{"compound": "LiMg2Ge", "space_group": "F-43m", "method": "r2SCAN", "cell volume per atom [Å³ per atom]": 19}
{"compound": "TaSiC2", "space_group": "P3m1", "system": "(0001) plane strained biaxially by +1.5%, remaining dimensions unchanged", "method": "PBE", "average nearest-neighbour interatomic distance [angstrom]": 1.989, "distance from tantalum to the closest atom in its first coordination shell [angstrom]": 2.041, "longest Ta–X distance (X = first-shell neighbor) [angstrom]": 2.179}
{"compound": "Ni2SiAl", "space_group": "P4/mmm", "method": "MACE-MPA-0 (machine-learned potential)", "arithmetic mean of the Voigt and Reuss shear moduli [GPa]": 44.10, "Young's modulus (Voigt–Reuss–Hill average) [GPa]": 122.4, "c11 [GPa]": 285.8, "c12 [GPa]": 90.68, "c13 [GPa]": 174.4, "c33 [GPa]": 185.4}
{"compound": "SnGeSi4", "space_group": "P-1", "method": "MACE-MPA-0 (machine-learned potential)", "cell volume per atom [Å³ per atom]": 23}